First-principles data

| crystal | space group | system | observed | method | remark | result |
|---|---|---|---|---|---|---|
| ZnN₆ | P2₁/c, no. 14 | - | - | HSE06+D3(BJ) | - | computed band-gap energy 4.94 eV |
| BaCd2CuO4 | Amm2 | - | - | r2SCAN meta-GGA | - | crystal density 5.963 g/cc; average nearest-neighbor distance ⟨dNN⟩ 2.119 Å; cell length a 3.782 Å; length of lattice vector b 6.057 Å; c-axis length 11.91 Å; mean Cu–neighbor distance (4 nearest neighbors) 1.987 Å |
| ordered PbSi₀.₅Ge₁.₅ | Imm2, no. 44 | - | - | rev-vdW-DF2 | - | N(E) within ~0.2 eV of EF 0.230 states/eV per atom |
| Na₂SrSnS₄ | I-42m, no. 121 | - | - | LDA+SOC | - | directional harmonic mean hole mass ⟨1/mh*⟩⁻¹ 0.926 m_0 |
| ScIn2N3 | P-3m1 | -2.25% biaxial strain in the (0001) plane | - | GGA-PBEsol | - | volume 11.6 Å³/atom |
| BaNi₂Si₂N | I4/mmm, no. 139 | - | - | MACE-MPA-0 (machine-learned potential) | - | elastic modulus C44 56.07 GPa; isotropic Poisson ratio (VRH) 0.268; polycrystalline P-wave velocity 5.445 km/s; shear sound speed (polycrystalline) 3.067 km/s; ΘD (elastic) 402.9 K |
| α-B | R-3m | -2.4% biaxial strain in the (0001) plane | - | GGA-PBEsol | without LO-TO splitting | top zone-centre optical mode 1210 cm-1 |
| ordered CdS₀.₄Se₀.₆ | R3m, no. 160 | -0.5% isotropic strain within the (0001) plane | - | PET-OMat-S (machine-learned potential) | - | volume 28.2 Å³/atom |
| cubic scandium mononitride | - | +1.5% isotropic strain within the (110) plane | unstrained ScN (rock-salt, Fm-3m): smallest direct gap 2.1 eV | HSE06 hybrid DFT | - | computed Eg^dir 1.911 eV; energy relative to the unstrained structure 7.891 meV atom⁻¹; half-trace of the in-plane stress tensor (compression negative) 7.287 GPa |
| Sr2La2O2Te3 | C2/m | - | - | r2SCAN meta-GGA | without LO-TO splitting | top zone-centre optical mode 527 cm-1 |
| ScAg₄Al | F-43m, no. 216 | - | - | SevenNet-0 (machine-learned potential) | - | Hill-averaged shear modulus GH 22.10 GPa; Young's modulus E in the Hill approximation 61.79 GPa; elastic modulus C11 116.0 GPa; elastic modulus C12 93.21 GPa; elastic modulus C44 34.35 GPa; isotropic Poisson ratio (VRH) 0.398 |
| SrZrAsPO₈ | Cm, no. 8 | - | - | optB88-vdW | doubtful | directional harmonic mean hole mass ⟨1/mh*⟩⁻¹ 4.894 m_0 |
| Co₃Cd₂B₂ | Cmmm, no. 65 | - | - | r²SCAN+rVV10 | doubtful: it includes the strain energy of another functional's geometry | formation energy from the elements 0.04 eV/atom |
| ordered Ga₀.₅Al₀.₅As | P2₁/m, no. 11 | constrained to the GaAlP₂ lattice | - | r²SCAN-L | - | computed Eg^dir 0.471 eV |
| tetragonal barium dioxide | I4/mmm, no. 139 | -2% uniaxial deformation along [100] | - | GGA-PBEsol | - | lowest optical phonon frequency at Γ (imaginary shown as negative) 167.0 cm-1 |
| W₄Nb₂C₃Si₃ | P3m1, no. 156 | - | - | PET-MAD-S 1.6 (machine-learned potential) | - | elastic modulus C44 170.0 GPa; isotropic Poisson ratio (VRH) 0.284; polycrystalline P-wave velocity 5.935 km/s; shear sound speed (polycrystalline) 3.258 km/s; ΘD (elastic) 460.5 K |
| Ti₂HfNbRu₄ | P4/mmm, no. 123 | - | - | r2SCAN meta-GGA | - | N(E) within ~0.2 eV of EF 0.451 states/eV per atom |
| HfVI₆ | C2/m, no. 12 | - | - | DFT-LDA | - | computed band-gap energy 0.50 eV |
| InAlSb2 | P-4m2 | - | - | HSE06 hybrid DFT | without LO-TO splitting | top zone-centre optical mode 326 cm-1 |
| SrCoAl6 | P4/mmm | - | - | r2SCAN meta-GGA | - | cell length a 4.209 Å; c-axis length 8.538 Å; crystal density 3.387 g/cc; average nearest-neighbor distance ⟨dNN⟩ 2.598 Å |
| ordered Cd₀.₈Hg₀.₂Se | R3m, no. 160 | at 8 gigapascals | - | DD-RSH-CAM | - | computed Eg^dir 1.521 eV |
| Sr₂Zn₄GaSnGe₂ | Amm2, no. 38 | - | - | PET-OMAD-S (machine-learned potential) | without LO-TO splitting | top zone-centre optical mode 234 cm-1 |
| K₄IClBr₂ | I-4, no. 82 | - | - | GGA-PBEsol | - | volume 49.4 Å³/atom |
| magnesium carbodiimide (MgCN₂) | I-4m2, no. 119 | - | MgCN2 (R-3m): formation enthalpy -252.3 kJ/mol | RPA@r²SCAN | - | formation energy from the elements -0.56 eV/atom |